Computed values

| Compound | Symmetry | System | Functional | Calculated bandgap [eV] |
|---|---|---|---|---|
| CsAsF6 | R-3, #148 | - | PBEsol | 5.3 |
| TaBiTe4 | Pmn21, #31 | +1.6% biaxial strain in (001), no Poisson relaxation | PBE | 0.0 |
| InAgCs2Cl6 double perovskite | Fm-3m, #225 | [111] axis strained uniaxially by +2% | PBEsol | 0.8 |
| ordered Hf0.5Zr0.5O2 | P-4m2, #115 | -3% axial strain along [001] at fixed cross-section | HSE06@PBE | 6.0 |